Simulation summary

| formula | space group | system | method | remark | result |
|---|---|---|---|---|---|
| TiMo3S6Se2 | Cm | - | PET-MAD-S 1.6+D3(BJ) (machine-learned potential) | - | formation enthalpy -1.07 eV/atom |
| BiSbSe2Te | C2/m | - | vdW-DF-cx | doubtful: the gap is so narrow that the bands may be inverted | directionally averaged hole effective mass (harmonic mean) 0.107 m₀ |
| GaAl4N5 | C2/m | - | SevenNet-0 (machine-learned potential) | - | mean atomic volume 8.5 Å^3/atom |
| Mo2GeSi3 | Amm2 | - | PET-MAD-S 1.6 (machine-learned potential) | - | formation enthalpy -0.35 eV/atom |
| Hf4Ta3NbRe4 | P2/m | - | GGA-PBE | - | mean atomic volume 18.7 Å^3/atom |
| Y3InN4 | Cmmm | - | GGA-PBEsol | - | unit-cell parameter a 6.731 angstrom; b-axis lattice constant 9.690 angstrom; unit cell dimension c 3.411 angstrom |
| In3GaAs2Sb2 | Pm | V_In^{0} center (site 2 of 3), 32-atom supercell | GGA-PBEsol | - | mean outward relaxation of the nearest neighbours around the defect -0.535 angstrom; max. displacement of host atoms 0.672 angstrom |
| PdAu | R-3m | - | PET-OMAD-S (machine-learned potential) | - | formation enthalpy -0.06 eV/atom |